* monoclinic HfO2, nitrogen dopant on an oxygen site adjacent to a fluorine interstitial (N(O)–F(i)), charge -1, spin 1/2, on the O site with 3 Hf at a mean 2.08 Å, about C1 symmetry, nucleus: Hf with 7 O at 2.04 to 2.25 Å, 4.37 Å from the atom with the most spin: DD-PBE0 on HSE06 geometries (remark: this charge is never the stable one; the isotropic part lacks core polarization) ¹⁷⁷Hf isotropic hyperfine parameter a_iso 7.87 MHz, axial part (A∥ − A_iso)/2 of the ¹⁷⁷Hf hyperfine tensor 1.10 MHz